Simulation summary

Task: estimate the DFT code (r²SCAN) result for SnS, doped with 10^18.46 cm⁻³ Na, grown at 310 °C with anion share 1 (remark: an upper limit).
Answer: compensating charge density (log10 of the value in cm⁻³) 12

Task: estimate the VASP (PBEsol with hybrid band edges) result for beryllium-doped BP containing 40 mol% BAs, with a dopant concentration of 10^18.5 cm⁻³, after growth in 10^−3 bar of hydrogen at 900 °C and anion share 0 followed by annealing at 575 °C (remark: an upper limit).
Answer: compensating charge density (log10 of the value in cm⁻³) 12

Q: What does HSE (33% exact exchange) defect energies in mass action give for 10^17.4 cm⁻³ Zn-doped GaAs from growth at 400 °C and anion share 0.5 (remark: an upper limit)?
A: The compensating charge density (log10 of the value in cm⁻³) is 12.

Q: What does VASP (PBEsol with hybrid band edges) give for 10^18.5 cm⁻³ N-doped Cu2O from growth at 750 °C and anion share 1?
A: The compensating charge density (log10 of the value in cm⁻³) is 18.85.